DFT results

## MgAl<sub>2</sub>Se<sub>4</sub> (I-4)
DFT (LDA) results
remark: doubtful: it includes the strain energy of another functional's geometry
formation energy per atom: -0.96 eV per atom

## InGaAl2P3As (Cm)
PET-OMat-S (machine-learned potential) results
formation energy per atom: -0.44 eV per atom

## Be<sub>2</sub>Zn<sub>4</sub>S<sub>2</sub>TeSe<sub>3</sub> (C2)
DFT (LDA) results
remark: doubtful: it includes the strain energy of another functional's geometry
formation energy per atom: -0.69 eV per atom

## Mg<sub>2</sub>TeH<sub>2</sub> (I4/mmm)
MS2 results
remark: doubtful: it includes the strain energy of another functional's geometry
formation energy per atom: -0.39 eV per atom

## Ti<sub>2</sub>RhN (R-3m)
hybrid DFT (HSE06) results
formation energy per atom: -1.31 eV per atom

## Hf<sub>2</sub>Nb<sub>2</sub>Ga (I4/mmm)
hybrid DFT (HSE06) results
formation energy per atom: -0.23 eV per atom

## Pt<sub>7</sub>Zn (Fm-3m)
rev-vdW-DF2 results
formation energy per atom: -0.19 eV per atom

## In<sub>4</sub>Ni<sub>4</sub>BiSb<sub>3</sub> (P-43m)
DFT-PBEsol results
formation energy per atom: -0.14 eV per atom

## Ba<sub>2</sub>CuZn (R3m)
rVV10 results
formation energy per atom: -0.17 eV per atom

## Pd5In (P4/mmm)
hybrid DFT (HSE06) results
formation energy per atom: -0.33 eV per atom

## TaMoRhPt (Pmmm)
DFT (LDA) results
formation energy per atom: -0.50 eV per atom

## ZrNi<sub>2</sub>Cd<sub>3</sub> (P6/mmm)
r²SCAN+rVV10 results
formation energy per atom: 0.09 eV per atom

## Mg2ScZn (P4mm)
WC results
remark: doubtful: it includes the strain energy of another functional's geometry
formation energy per atom: -0.14 eV per atom

## MgSnF<sub>6</sub> (Fm-3m)
DFT-PBEsol results
formation energy per atom: -2.92 eV per atom

## CsNaH<sub>4</sub>N<sub>2</sub> (Pm)
RPA@r²SCAN results
remark: doubtful: it includes the strain energy of another functional's geometry
formation energy per atom: -0.31 eV per atom

## CdBe<sub>7</sub>S<sub>5</sub>Se<sub>3</sub> (P3m1)
hybrid DFT (HSE06) results
formation energy per atom: -0.98 eV per atom